HISS predicts that Ba5Sr4 [#139] has a computed band gap of 0.00 eV.
r2SCAN predicts that the (001) surface of Ni2Cu [I41/amd] (20.9 Å film) has a computed band gap of 0.00 eV.
HSE06 gives a CdZn2S2Se(10-10) slab [#186] (10.3 Å film) a computed band gap of 2.65 eV.
MS0 predicts that Sn3PbO8 [#6] has a computed band gap of 0.80 eV.
r2SCAN gives a slab cut parallel to the (110) plane of MgAuIn (about 9 Å thick, with Hg for the outermost Au) a computed band gap of 0.00 eV.
LDA predicts that an AgZnGa(11-20) slab [#156] (4.4 Å film) has a computed band gap of 0.00 eV.
evGW0@PBEsol predicts that Li8TeSe3O16 [P2] has a computed band gap of 4.87 eV.
HSE06 predicts that a CaLaCo4As4(101) slab [#123] (3.7 Å film) has a computed band gap of 0.00 eV.
PBEsol predicts that ZnHgV2O7 [#5] has a computed band gap of 1.99 eV.
DD-RSH-CAM gives ordered Ba0.75Ca0.25S [#65] a computed band gap of 3.67 eV.
HSE06 gives a Nb2Co2In(100) slab [#127] (7.0 Å film) a computed band gap of 0.00 eV.
HSE06 gives a ZrVGe(001) slab [#139] (21.6 Å film) a computed band gap of 0.00 eV.
r2SCAN+D4 gives Cd5SSe2Te2 [#8] a computed band gap of 0.92 eV.
HSE06 gives the (001) surface of BaAsF [Cmcm] (10.8 Å film) a computed band gap of 0.00 eV.
HSE06 predicts that a PtNi6Zn2(100) slab [#12] (3.8 Å film) has a computed band gap of 0.00 eV.
LDA gives a freestanding sheet of PtS2Cl2 [#12] (3 layers) a computed band gap of 0.61 eV.